Ti-doped β-Ga₂O₃ (C2/m, 2.5% of Ga sites substituted, 9.5×10²⁰ cm⁻³), dopants: neutral and periodic, site neighbors: 6 O, lattice: undoped r2SCAN, SOC: off by LAK on r2SCAN geometries (remark: not checked against measurements; one dopant per cell can't show mixed charge states; dopant states pin the Fermi level, so the carrier count is an estimate) => free-electron-to-donor ratio n/ND 0.03